DFT results

r²SCAN+rVV10 predicts that scheelite-type potassium pertechnetate (#88) has a hole self-trapping energy of 0.64 eV and a depth of the hole polaron level of 1.92 eV.

DFT (r2SCAN) predicts that Hf2BiNaO6 (#146) has a hole self-trapping energy of 0.66 eV and a depth of the hole polaron level of 1.56 eV.

DFT (r2SCAN) predicts that SnMgK2O4 (#7) has a hole self-trapping energy of 0.76 eV and a depth of the hole polaron level of 1.87 eV.

r²SCAN+rVV10 gives TiCs2S3 (#63) a hole self-trapping energy of 0.20 eV and a depth of the hole polaron level of 0.76 eV.

r²SCAN+rVV10 predicts that SbAs3S4F6 (Pbcm) (remark: no self-trapped carrier was found) has a hole self-trapping energy of 0.00 eV.

r²SCAN+rVV10 predicts that scheelite-type barium tungstate has a hole self-trapping energy of 0.69 eV and a depth of the hole polaron level of 2.12 eV.

DFT (r2SCAN) predicts that ferroelectric KDP (KDP) has a hole self-trapping energy of 1.74 eV and a depth of the hole polaron level of 3.71 eV.

r²SCAN+rVV10 predicts that tin(II) phosphite (SnHPO3) (#64) has a hole self-trapping energy of 0.08 eV and a depth of the hole polaron level of 0.40 eV.